* amorphous Hf-Al-Zr-Y-O-N (cation ratio Hf:Al:Zr:Y = 43:26:26:5, N/(N+O) = 0.46): r²SCAN (remark: a learned potential made the glass) ε_s 24.3